Crystal  Symmetry  Method  Bulk resistivity times mean free path along the axis where the product is largest [×10⁻¹⁶ Ω m²]
Zn5Ca6Ge  Cmmm, #65  r2SCAN  21.7